When a Mg atom occupying a Hf lattice site in m-HfO2 (minimum-energy configuration at every charge state) is calculated with r²SCAN (remark: not checked against measurements), the defect relaxation volume for q = 0 is 0.4 Å^3, the biaxial strain coefficient of the formation energy, (001) plane, tensile strain positive, charge state q = 0 is 15 meV/% and the slope of defect formation energy vs. axial tensile strain, uniaxial stress in the [100] direction, q = 0 is -37 meV/%. We ran ωB97X-D3(BJ) on the gas-phase protolysis Ni(tmeda)Cl2 + CH3OH → Ni(tmeda)(CH3O)Cl + HCl (tmeda: tetramethylethylenediamine) and found that its S(products) − S(reactants) at 298 K and 1 bar is -11.4 J/(mol K) and its ΔZPE of reaction is -13.6 kJ/mol. When a C atom (bonded to H and 2 C; one of 3 alike) of intact adsorbed MgCp2 on Ru(0001) slab with an ordered (2×2) overlayer of O adatoms in threefold hcp positions (¼ monolayer) (surface coverage 0.99 nm⁻²) is calculated with r2SCAN ΔSCF on r2SCAN+rVV10 geometries (remark: its lab check passed, but had no case like this; partly dissociated, with a bond stretched by over 18%), the C 1s core-level binding energy (CLBE, Fermi-level reference, aligned to one measured peak) is 283.69 eV. When P21/c HfO2 co-doped with 12.5% Gd and 6.25% Ce on the cation sublattice, charge-compensated by vacancies on 3.12% of O sites (zero pressure, one Hf26Gd4Ce2O62 SQS) is calculated with HSE (remark: not checked against measurements), the short lattice constant of the pseudocubic cell is 5.212 Å, the intermediate edge length of the pseudocubic cell is 5.218 Å and the largest pseudocubic lattice parameter is 5.382 Å. When lone Nb atom on a substrate-free pristine 1T-ZrS2 single layer is calculated with rev-vdW-DF2 on r2SCAN+rVV10 geometries (remark: the same calculation in r2SCAN+rVV10 missed its lab check; may not be converged), the E_ads at the most favorable site, referenced to the isolated atom, positive for binding is 5.78 eV and the transition-state energy for penetration relative to the free atom is -3.56 eV. When a Hf atom occupying a Co lattice site in B20 CoSi (P2_13) is calculated with GGA-PBEsol (remark: not checked against measurements), the Ω_rel is 15.7 Å^3, the slope of the defect formation energy versus biaxial strain in the (001) plane (tensile positive) is -288 meV/% and the strain derivative of the defect formation energy under uniaxial tension along [100] is -104 meV/%. We ran HSE06 on r2SCAN geometries on a Zn atom (neighbours O at 1.86, 1.88 and 1.89 Å; nearest metal Ga at 2.94 Å; 3.48 Å from the defect) at interstitial H (charge +1; as a hydroxyl; nearest metals Ga at 2.4 Å, In at 2.7 Å, Ga at 2.8 Å, Zn at 2.9 Å and In at 3.5 Å) in amorphous InGaZnO4 of low density (5.53 g/cm³) (remark: such values missed their lab check; a learned potential made the glass) and found that its QCC C_Q for Zn-67 is 56.2 MHz and its quadrupolar asymmetry is 0.22. We ran rev-vdW-DF2 on Ta(CH3)Cl(ads) → TaCl(ads) + CH3(ads) on TaSi2(10-12) with Si termination (remark: this method missed its lab check) and found that its reaction barrier measured from the adsorbed reactant is 0.51 eV. When NMe3 adsorbed on bare Ge(100), with buckled dimers (p(2×2)) (molecular adsorption, coverage 0.78 nm⁻²) is calculated with r2SCAN+rVV10, the surface preparation energy (distortion to the adsorption geometry) is 0.19 eV, the deformation energy of the adsorbate is 0.06 eV, the adsorbate-surface interaction energy E_int at the adsorbed geometry is -1.81 eV and the nonlocal dispersion contribution to the adsorption energy is -0.34 eV. We ran r²SCAN on β-Ga2O3 (C2/m) with Ti on 8.33% of the Ga sites (3.2×10²¹ cm⁻³) (periodic array of neutral dopants, site beside 6 O, at the undoped r2SCAN lattice, no spin-orbit coupling) (remark: not checked against measurements; dopant states pin the Fermi level, so the carrier count is an estimate) and found that its doping-induced valence band edge shift (aligned at the host cores) is -0.049 eV, its spectral weight retained by the valence band edge is 98 %, its proportion of the VBM wavefunction residing on Ti is 0.2 %, its spin splitting at the top of the valence band (E_minority − E_majority) is -0.003 eV, its change in CBM energy due to doping, with the host atom cores as reference is 0.217 eV and its spectral weight P_Km(k) of the conduction band edge state is 66 %. We ran transition-state theory on rev-vdW-DF2//r2SCAN+rVV10 on the reaction Hf(MeCp)2Me2 → C14H19Hf* + H* (by C-H scission; Hf(MeCp)2Me2 = dimethylbis(methylcyclopentadienyl)hafnium) at a full inhibitor layer of aniline (bound by aniline → C6H6N* + ½ H2; 2.0 per nm²) on bare W(110) (1.48 nm² cell, gas at 10 Pa) (remark: not checked against measurements; an unconfirmed saddle; with estimated vibrations) and found that its Arrhenius activation energy for reaction from the adsorbed state (250 °C) is 0.55 eV, its common logarithm of the forward reaction rate coefficient (per second, from the adsorbed state) at 250 °C is 6.0, its lg(k_rev/s⁻¹), T = 250 °C is 2.3 and its base-10 logarithm of the reactive sticking coefficient, 250 °C is -4.5. When an Au atom occupying an In lattice site in bixbyite In2O3 (In position of site symmetry S6, defect charge +2, defect density 1E20/cm³, electron-phonon scattering not included) is calculated with HSE06 (partly with r2SCAN force constants) + T-matrix and Boltzmann transport (remark: the same calculation in r2SCAN missed its lab check on dopants that give free carriers; the defect's scattering is probably a little low), the phonon thermal conductivity at room temperature with defect-induced force-constant changes but no mass difference is 11.9 W/mK. When a C atom (in C3H8N; bonded to 2 H, N and C; one of 2 alike) of reacted Hf(NEtMe)4 (split into C6H16HfN2 (on O and Si) and 2 × C3H8N (on Si)) on dried amorphous SiO2, with strained, exposed Si and 1.4 free OH per nm² (coverage 0.69 per nm²) is calculated with r2SCAN ΔSCF on r2SCAN+rVV10 geometries (remark: its lab check passed, but had no case like this; one small patch, and a learned potential made the glass; the surface is metastable, as it has a lower form; other products may be lower), the BE(C 1s) relative to E_vac of the surface prior to adsorption (single-line experimental calibration) is 291.11 eV. When I⁺ fragment ion production via e⁻ + SbH2I → SbH2 + I⁺ + 2e⁻ in the gas phase is calculated with ωB97M-V//ωB97X-D3(BJ) (remark: not checked against measurements), the 0 K thermochemical threshold energy is 12.32 eV. When a free-standing Hf0.5Zr0.5O2 slab (parent phase: monoclinic P21/c, orientation: (110), cation layers: 8) (clean slab, biaxial strain ε = +3%, Hf planes alternating with Zr planes) is calculated with HSE06 on r2SCAN+rVV10 geometries (remark: this method missed its lab check; the k-mesh can miss a band edge), the ionisation energy from the bulk band edge (mean of both faces) is 6.76 eV. When the ligand transfer F* + Si(CH3)3(NMe2) → NMe2* + SiF(CH3)3, which hands NMe2 to a top Zr atom (originally bonded to 6 F) on β-ZrF4(100) surface (simulation cell with a 1.54 nm² cross-section parallel to the surface) is calculated with ωB97M-V//r2SCAN+rVV10 (remark: not checked against measurements), the initial-state adsorption energy E_ads (negative values indicate binding) is -1.76 eV, the reaction energy ΔE = E(separated products) − E(separated reactants) is -0.31 eV, the energy of the adsorbed products relative to the separated reactants, before desorption is -1.15 eV and the E_des of the gaseous product is 0.84 eV. We ran r²SCAN on Zn-Zr co-doped wurtzite GaN with 25% Zn and 25% Zr on the cation sites (0 GPa, Ga24Zn12Zr12N48 quasirandom supercell, single configuration, one polar domain) (remark: not checked against measurements) and found that its piezoelectric constant e33 is 2.63 C m⁻², its piezoelectric constant e31 is -0.53 C m⁻², its piezoelectric constant e15 is -0.25 C m⁻² and its e31,f is -2.03 C m⁻². We ran r2SCAN ΔSCF on an O atom (of a hydroxyl; neighbours In at 2.20 Å (which has 5 O), Zn at 2.27 Å (4 O), In at 2.49 Å (6 O); H at 0.977 Å; 0.98 Å from the defect) at interstitial H (charge +1; as a hydroxyl; nearest metals Zn at 2.6 Å, In at 2.6 Å, In at 2.6 Å, Zn at 3.0 Å and Ga at 3.0 Å) in amorphous phase of In-Ga-Zn-O with 2:1:1 cation stoichiometry (remark: a learned potential made the glass; without the cell's charged background, about 0.2 eV higher per unit of positive charge) and found that its XPS chemical shift ΔE_b of the O 1s level relative to its mean in the defect-free film is 1.53 eV. When Mo(N(CH3)2)4* → Mo(CH3NCH2)(N(CH3)2)3* + H* on C-precovered Mo(110) (9.1 C/nm²) (1.75 nm² of surface per periodic cell) is calculated with optB88-vdW//rev-vdW-DF2 (remark: the same calculation in rev-vdW-DF2 missed its lab check on clean surfaces' barriers; the layer has a lower arrangement that the search missed; the surface itself rearranges; counts from the reactant's rearranged layer; may include a further rebuilding of the surface), the E_TS relative to the gas-phase reactant is -3.79 eV. When an In atom (neighbours O at 2.12, 2.21, 2.22, 2.23, 2.29 and 2.31 Å; nearest metal Zn at 3.06 Å; 3.09 Å from the defect) at interstitial H (charge 0; as H on metal; nearest metals Zn at 1.7 Å, In at 2.0 Å, Zn at 2.8 Å, Zn at 2.9 Å and Zn at 3.0 Å) in amorphous phase of In-Ga-Zn-O with 2:1:3 cation stoichiometry is calculated with r²SCAN (remark: a learned potential made the glass; the structure isn't a minimum in HSE06; this method's Ga and In couplings were 30 to 70% too small in two measured radicals; the isotropic part lacks core polarization; this form is never the stable one in HSE06), the a_iso(¹¹⁵In) is -35.9 MHz, the smallest-magnitude eigenvalue of the In-115 hyperfine matrix is -35.0 MHz, the middle eigenvalue of the In-115 hyperfine matrix (ordered by magnitude) is -35.6 MHz and the principal ¹¹⁵In hyperfine coupling constant of greatest magnitude is -36.9 MHz. When gaseous As(vinyl)⁺ (doublet, cation of: vinylarsenic) is calculated with ωB97X-D3(BJ), the zero-point energy E_ZP is 1.131 eV, the harmonic frequency of the softest vibrational mode is 230 cm-1 and the maximum harmonic vibrational wavenumber is 3250 cm-1. When the reaction Mo(cht)(CO)3 → Mo(cht)(CO)2* + CO (Mo(cht)(CO)3 = tricarbonyl(cycloheptatriene)molybdenum) at a full inhibitor layer of aniline (bound by aniline + OH* → C6H6N* + H2O; 4.5 per nm²) on OH-terminated amorphous Al2O3 (7.2 OH nm⁻²) (supercell area 1.11 nm², p_gas = 10 Pa) is calculated with transition-state theory on optB88-vdW//r2SCAN+rVV10 (remark: not checked against measurements; a structure isn't fully relaxed; from a constrained structure, not a true saddle; one patch of a glass that a learned potential made; other bonds change too; the slab has a lower form; with estimated vibrations), the common logarithm of the forward reaction rate coefficient (per second, from the adsorbed state) at 250 °C is -73.6. When gaseous NiCp2 (name: bis(cyclopentadienyl)nickel) is calculated with binary-encounter-Bethe (BEB) theory on Hartree-Fock orbitals with an ωB97M-V threshold (remark: not checked against measurements; its ionization threshold is unsure; Hartree-Fock's electronic state may differ from DFT's), the peak electron-impact total ionization cross section (TICS) is 24.1 Å² and the position of the maximum in the electron ionisation cross-section is 76 eV. When H at the Σ5 (310)[001] symmetric tilt grain boundary in fcc Cu (one solute atom per 0.81 nm²) is calculated with RPBE (remark: only its sign in r2SCAN was checked against measurements), the change in Griffith work of interfacial separation per solute atom (Rice-Wang, negative if embrittling), solute at the energetically preferred site on either fracture surface is -0.40 eV.